Measurements on unstrained SbI3 (BiI3 type, R-3) find a = 7.466 Å. Measurements on unstrained SbI3 (R-3) find a density of 4.92 g/cm³ (290 K). According to PBE+D3(BJ), trigonal SbI3 (ε_biax = +1% in the (0001) plane) has a lattice constant a of 7.467 Å, a lattice constant c of 20.36 Å, a density of 5.093 g/cm³, a mean distance to the nearest neighbour of 3.019 Å, a shortest distance from I to its first shell of neighbours of 3.019 Å and a longest distance from I to its first shell of neighbours of 3.060 Å. At the EAM (force field) level, rhombohedral Mg2Cu3Ag in R-3m shows a volume of 16 Å³ per atom. At the revPBE level, hexagonal Ta2WN3 in P-62m (remark: without LO-TO splitting) shows a highest zone-center phonon frequency of 642 cm⁻¹. At the DFT (PBEsol) level, cubic CoNi2 in Fm-3m shows a mean Fermi velocity of 1.446 10⁵ m/s, a spin polarisation near the Fermi level of -77.88 % and a largest spin moment on one atom of 1.805 μB. According to PET-OMAD-S (machine-learned potential), cubic B4Sb3P in P-43m has a volume of 16 Å³ per atom. At the DFT (r2SCAN) level, orthorhombic Sr2FeF6 in Cmce shows a net magnetic moment of 0.4 μB per atom. At the DFT (PBE) level, tetragonal SnSiSb2 in P4/mmm (remark: doubtful: it includes the strain energy of another functional's geometry) shows a formation energy of 0.4 eV per atom. According to EAM (force field), CoCu2Ti in P4mm (remark: doubtful: it relaxed to a cell whose proportions differ from the given one's by over 8%) has an elastic constant C11 of 111.1 GPa, an elastic constant C12 of 118.8 GPa, an elastic constant C13 of 102.7 GPa, an elastic constant C33 of 125.3 GPa and an elastic constant C44 of 81.17 GPa.